{"formula": "beta-trisilicon tetranitride", "case": "Si–vacancy complex (Si_N–V_N), in its lowest form at each charge", "xc": "DD-r²SCAN", "remark": "not checked against measurements", "trace of the relaxation volume tensor for q = +1, E_F at the VBM [Å^3]": 10.3, "relaxation volume at charge +1, Fermi level at the bottom of the conduction band [Å^3]": 12.6}
{"formula": "antiparallel bilayer of H-WTe2 on H-MoTe2 sliding from AbA BaB to AbA CbC stacking", "case": "sites lettered from the bottom, anions in capitals, strained to a common lattice", "xc": "HSE06-D3(BJ) on r²SCAN+rVV10 geometries", "remark": "not checked against measurements", "change in the electrostatic potential discontinuity, top-side minus bottom-side vacuum [mV]": -1.0, "switchable out-of-plane polarization P_2D (half the absolute change in dipole per area) [pC/m]": 0.004}
{"formula": "a Ge dangling bond (backed by three O) with added F near the interface of nitrided GeO2 on Ge(001)", "case": "5.1 Å into the amorphous GeO2 from interface 1", "xc": "DFT-r2SCAN", "remark": "one site in one model; shallow levels aren't counted; a lower structure may be missing", "stable charge q for E_V ≤ E_F ≤ E_C of Ge [e]": 0.00}
{"formula": "(10-10)-plane 180° domain wall of wz-Al0.741Mg0.130Ti0.130N", "case": "the zigzag inversion boundary IDB*, one random arrangement of 216 sites", "xc": "PBEsol on r²SCAN+rVV10 geometries", "remark": "not checked against measurements", "σ_DW [mJ/m²]": 181, "mean DW migration barrier, planar wall, per step [mJ/m²]": 340}
{"formula": "amorphous In-Ga-Zn-O (In:Ga:Zn = 10:1:1)", "case": "O atom (bonded to 2 In and 1 Ga; 3.59 Å from the defect) at an O vacancy holding one H (charge -1; as H on metal; the missing O was bonded to 3 In; nearest metals Ga at 1.6 Å, In at 2.1 Å, In at 2.1 Å, In at 2.2 Å and In at 3.9 Å)", "xc": "DFT-r2SCAN", "remark": "not checked against measurements; a learned potential made the glass; it may ionize in a larger cell; metals trap two of the electrons, and in HSE06 such forms are almost never as stable as charge +1; without the cell's charged background, about 0.2 eV higher per unit of positive charge; with the core hole its sign may differ", "O 1s binding energy shift in the initial-state approximation, relative to the O mean in the pristine film [eV]": 0.15, "initial-state chemical shift of the O 1s XPS binding energy from the same atom's defect-free value [eV]": -0.01}
{"formula": "gaseous Mo(SiMe3)F5⁺", "case": "doublet, rearranged, cation of: pentafluoro(trimethylsilyl)molybdenum", "xc": "ωB97X-D3(BJ)", "charge on the Mo atom from Hirshfeld population analysis (HPA) [e]": 1.18, "minimum Hirshfeld charge on a single F atom [e]": -0.15, "max. Hirshfeld charge on one F atom [e]": -0.12, "Hirshfeld ρ_s(Mo)": 0.79, "lowest Hirshfeld spin population (N_α − N_β) on one F atom": 0.01, "maximum Hirshfeld N_α − N_β on one F atom": 0.09}
{"formula": "cobalt disilicide (CoSi2)", "sg": "Fm-3m", "case": "O atoms dispersed at random in the lattice interstices, 12.1 per 100 lattice sites, atoms at rest, averaged over directions", "xc": "PBEsol + Kubo-Greenwood", "remark": "not checked against measurements", "residual (zero-temperature) resistivity [μΩ cm]": 187, "concentration-normalised residual resistivity of the defects [μΩ cm per % of sites]": 15}
{"formula": "dissociation Al(C2H5)(acac)* → Al(C2H5)* + acac* on the Al/Rh-terminated RhAl(110) surface", "case": "acac: acetylacetonate", "xc": "RPBE//rev-vdW-DF2", "remark": "this method puts whole depositions too far uphill", "reaction energy for separately adsorbed reactants and products [eV]": 0.57}
{"formula": "alpha-quartz SiO2", "sg": "P3221", "case": "N on O's site next to interstitial Cu, charge 0, atom: N with 2 Si at 1.66 Å and 1 Cu at 1.84 Å, part of the defect", "xc": "PBEsol ΔSCF on r²SCAN geometries", "remark": "such values missed their lab check", "N 1s XPS chemical shift vs. N on the O site (q = -1) [eV]": 2.23}
{"formula": "CH3N adsorbed on the W (110) facet", "xc": "rev-vdW-DF2", "Bader charge on the adsorbate (net) [e]": -0.93, "ΔΦ upon adsorption (1 adsorbate per 1.14 nm²) [eV]": -0.33, "top harmonic vibrational frequency of the adsorbed species [1/cm]": 2981}
{"formula": "amorphous In-Ga-Zn-O (In:Ga:Zn = 2:1:2)", "case": "O atom (bonded to 2 Ga and 1 Zn; 3.80 Å from the defect) at interstitial H (charge -1; as a hydroxyl; nearest metals Zn at 2.3 Å, Ga at 2.5 Å, Ga at 2.5 Å, Zn at 2.6 Å and Zn at 2.8 Å)", "xc": "DFT-r2SCAN", "remark": "such values missed their lab check; a learned potential made the glass; metals trap two of the electrons, and in HSE06 such forms are almost never as stable as charge +1", "¹⁷O quadrupole coupling C_Q (eQV_zz/h) [MHz]": 5.29, "asymmetry η_Q of the quadrupole coupling tensor": 0.29}
{"formula": "MoO2I2 + AlH3 → MoH(O)2I + AlH2I (gas-phase ligand exchange)", "xc": "r²SCAN-D4//ωB97X-D3(BJ)", "remark": "not checked against measurements", "ΔH_rxn at 298 K [kJ/mol]": -11.7}
{"formula": "amorphous In-Ga-Zn oxide (In:Ga:Zn = 5:1:6)", "case": "O atom (bonded to 1 In, 1 Ga and 1 Zn; 2.60 Å from the defect) at an O vacancy holding one H (charge +1; as H on metal; the missing O was bonded to 1 In, 1 Ga and 1 Zn; nearest metals Ga at 1.8 Å, In at 2.0 Å, Zn at 2.8 Å, In at 3.4 Å and Zn at 3.7 Å)", "xc": "LAK on r²SCAN geometries", "remark": "such values missed their lab check; a learned potential made the glass", "¹⁷O quadrupole coupling C_Q (eQV_zz/h) [MHz]": 4.57}
{"formula": "La2B3Cl", "sg": "P-6m2", "case": "r2SCAN structure", "xc": "r²SCAN + Boltzmann transport with a constant mean free path", "remark": "this method missed its lab check; the mean Hall coefficient's sign depends on the scattering that is assumed; the bands' parts of the mean Hall coefficient nearly cancel, so unequal scattering could change even its sign", "low-field Hall coefficient R_0 for H ∥ a at T = 295 K [×10⁻¹⁰ m³/C]": -2.40, "low-field ordinary Hall coefficient R_H at 295 K for B ∥ c [×10⁻¹⁰ m³/C]": -5.97, "directionally averaged low-field Hall coefficient R_0 at T = 295 K [×10⁻¹⁰ m³/C]": -3.59}
{"formula": "Cl adatom on clean β-Ga2O3(010)", "case": "coverage 0.73 per nm²", "xc": "rev-vdW-DF2//r²SCAN+rVV10", "remark": "not checked against measurements; the gap nearly closes, so it's sensitive to the cell and method; the surface is metastable, as it has a lower form", "adsorbate binding energy E_b (more negative = stronger binding) [eV]": -2.73, "adsorption energy referenced to half a gas-phase Cl2 molecule [eV]": -1.31}
{"formula": "amorphous In-Ga-Zn oxide (In:Ga:Zn = 1:3:6)", "case": "O atom (bonded to 1 Ga and 2 Zn; 3.25 Å from the defect) at an O vacancy holding one H (charge -1; as H on metal; the missing O was bonded to 1 In and 2 Zn; nearest metals Zn at 1.8 Å, In at 2.1 Å, Zn at 2.8 Å, Zn at 2.8 Å and Zn at 3.0 Å)", "xc": "DFT-r2SCAN", "remark": "such values missed their lab check; a learned potential made the glass; it may ionize in a larger cell; metals trap two of the electrons, and in HSE06 such forms are almost never as stable as charge +1", "¹⁷O quadrupole coupling C_Q (eQV_zz/h) [MHz]": 5.19, "asymmetry η_Q of the quadrupole coupling tensor": 0.31}
{"formula": "low-density amorphous InGaZnO4 (4.75 g/cm³)", "case": "O atom (bonded to 1 In, 1 Ga and 1 Zn; 2.49 Å from the defect) at interstitial H (charge -1; as H on metal; nearest metals Ga at 1.7 Å, In at 2.0 Å, In at 2.4 Å, In at 3.2 Å and Ga at 3.4 Å)", "xc": "HSE06 on r²SCAN geometries", "remark": "such values missed their lab check; a learned potential made the glass; usually not the lowest form at this charge", "¹⁷O quadrupole coupling C_Q (eQV_zz/h) [MHz]": 5.60}
{"formula": "an adlayer of atomic N on Si-terminated IrSi(011) (axes b < a < c)", "case": "1.57 nm² cell", "xc": "r²SCAN+rVV10//rev-vdW-DF2", "remark": "not checked against measurements; the surface itself rearranges; the thin slab's top layer has slid", "average formation energy per adsorbate at a coverage of 10.8 nm⁻², relative to gas-phase N2 [eV]": 0.57}
{"formula": "bixbyite In2O3", "sg": "Ia-3", "case": "Sn on In's site next to interstitial F, charge 0, on the In site with 6 O at 2.18 Å, atom: O with 1 Sn at 2.07 Å and 3 In at 2.16 to 2.28 Å, 2.1 Å from the defect", "xc": "r²SCAN ΔSCF", "remark": "such values missed their lab check", "ΔBE(O 1s) vs. defect-free bulk [eV]": 0.50, "initial-state component of the oxygen 1s XPS chemical shift, referenced to the defect-free host [eV]": 0.46, "core-hole screening component of the oxygen 1s XPS chemical shift vs. the defect-free crystal [eV]": 0.04}
{"formula": "ScAl7N8", "sg": "Cm", "case": "Zr substitutional on Sc, an ordered alloy", "xc": "DD-RSH-CAM", "remark": "less sure for a partly filled d or f shell; a lower state may be missing; a charge may not be stable; this method missed its lab check", "trap level E_t − E_v (0/-) [eV]": 6.00, "trap depth E_c − E_t (0/-) [eV]": 0.01}
{"formula": "reaction Cu(acac)* → Cu(CH3C(O)CHC(CH2)O)* + H* on Al-terminated θ-CuAl2(001)", "case": "acac: acetylacetonate", "xc": "optB88-vdW//rev-vdW-DF2", "remark": "the same calculation in rev-vdW-DF2 missed its lab check; the surface itself rearranges", "activation energy (E_a) relative to the adsorbed reactant state [eV]": 1.51}
{"formula": "substrate-free HfO2 film with a thickness of 8 cation layers, cut parallel to the (011) plane of the polar Pca21 crystal", "case": "polar axis c, 1×2 cell, with 3 × (F⁻ added on the positive face and O replaced by F on the negative face) per 74 Å² cell", "xc": "r²SCAN+rVV10", "remark": "not checked against measurements; it may have no barrier to the lower form; only metastable; the k-mesh can miss a band edge", "electron affinity E_vac − E_C (bulk E_C, surface with positive bound polarization charge) [eV]": 2.64, "electron affinity E_vac − E_C (bulk E_C, surface with negative bound polarization charge) [eV]": 2.02}
{"formula": "[Cu(H2O)6]^2+ + C3H3NS <=> [Cu(C3H3NS)(H2O)5]^2+ + H2O (aqueous)", "case": "ligand, in any protonation state: thiazole", "xc": "PBE0-D3(BJ)/SMD//B3LYP-D4 with no outer waters", "remark": "the same calculation in ωB97M-V/SMD missed its lab check; the method's mean absolute error on like measurements is 8.8 log units", "log10 of the stability constant at 25 °C": 3.3}
{"formula": "aqueous [Ta(H3SiO4)(OH)4(H2O)]", "case": "distorted octahedral, singlet, ligand bound by 1 O, protonated at O ×3; ligand, in any protonation state: silicate", "xc": "B3LYP-D4/C-PCM with no outer waters", "highest harmonic frequency [1/cm]": 3828}
{"formula": "OH elimination from gaseous P(OH)3⁺ yielding P(OH)2⁺", "xc": "ωB97M-V//ωB97X-D3(BJ)", "remark": "not checked against measurements", "D(0 K) [eV]": 2.63}
{"formula": "Te–Lu pair (neutral atoms, isolated)", "case": "lowest electronic state found, spin-unrestricted", "xc": "scalar-relativistic r²SCAN", "⟨S²⟩ at 0.9 Å": 0.75, "⟨S²⟩ at 1 Å": 3.76, "⟨S²⟩ at 1.1 Å": 3.76, "⟨S²⟩ at 1.2 Å": 3.76, "⟨S²⟩ at 1.3 Å": 3.76, "⟨S²⟩ at 1.4 Å": 0.83}
{"formula": "pristine Si0.5Ge0.5(100) with buckled dimers in a p(2×2) arrangement", "case": "I atom (in H2ISi; bonded to Si, and to Si of the surface) of reacted SiH2I2 (split into H2ISi (on Ge and Si) and I (on Si)), coverage 0.82 per nm²", "xc": "PBEsol ΔSCF on r²SCAN+rVV10 geometries", "remark": "not checked against measurements; one random arrangement of the alloy; other products may be lower", "I 3d5/2 binding energy minus that of I bonded to Si in gaseous SiH2I2 [eV]": -1.08}
{"formula": "gas-phase dissociative ionization e⁻ + Ru(allyl)2(CO) → Ru(allyl)2 + CO⁺ + 2 e⁻", "xc": "ωB97M-V//ωB97X-D3(BJ)", "remark": "not checked against measurements; a ground state's spin is unsure", "thermochemical threshold at 0 K [eV]": 15.91}
{"formula": "H interstitial near the amorphous SiO2/amorphous InGaZnO4 interface", "case": "4.0 Å into the amorphous InGaZnO4 from interface 2, bonded to 1 O at charge +1, bonded to 1 Ga at charge -1", "xc": "DFT-HSE06", "remark": "one site in one model; a metastable level; this method missed its lab check", "(0/-1) charge transition level above the a-InGaZnO4 VBM [eV]": 1.58, "conduction band minimum of amorphous InGaZnO4 minus the (0/-1) charge transition level [eV]": 1.04, "(0/-1) charge transition level above the a-SiO2 VBM [eV]": 2.75, "conduction band minimum of amorphous SiO2 minus the (0/-1) charge transition level [eV]": 4.72}
{"formula": "TiO2 anatase", "case": "(112) film at +2% biaxial strain, space group C2/c, the ideal anatase cell's axes a ≤ b", "xc": "DFT (LDA)", "remark": "not checked against measurements", "cell parameter a [Å]": 3.751, "length of lattice vector b [Å]": 3.751, "unit-cell edge length c [Å]": 9.574, "V/Z [Å^3]": 33.64, "max. cell-angle deviation from 90° [deg]": 2.0}
{"formula": "wet-etch step in which aqueous F⁻ breaks the Ge-Si bond of the SiGe cluster model Ge(GeH3)2(OH)-SiH3", "case": "3 further explicit waters, etchant at 1 mol/L, direct path with no adduct", "xc": "LC-ωPBE-D3(BJ)/SMD//B3LYP-D4", "remark": "this method missed its lab check; the change with temperature is unreliable; ωB97M-V's barriers for Ge and SiGe are far above those from measured etch rates", "log10(k_Eyring/s⁻¹) per bond at 80 °C with 1 mol/L etchant": -11.8}
{"formula": "substitutional Al on the Hf site at the 90° head-to-tail (011) domain wall of orthorhombic Pca2_1 Hf0.5Zr0.5O2", "case": "a twin that exchanges b and c, by the operation (a,c,b), cations ordered in planes that alternate along a, charge -1, defect at (0, 0, 0) of the non-polar parent's cell, one defect per 75 Å² of wall, wall moving with oxygen staying in its cation tetrahedron", "xc": "HSE06 on r²SCAN+rVV10 geometries", "remark": "not checked against measurements", "ΔE‡ for motion of the undefected domain wall, same area of wall [eV]": 0.041}